DFT results

HSE predicts that Cs2 I6 In1 Na1 in P4/mmm, #123 (remark: doubtful: the step to a band edge, which was taken from another method's bands, may not hold here) has a calculated band gap Eg of 0.5 eV.
PET-OMat-S (machine-learned potential) predicts that Ge1 Ru6 Si1 in R-3m, #166 has a ΔHf of 0.1 eV atom⁻¹.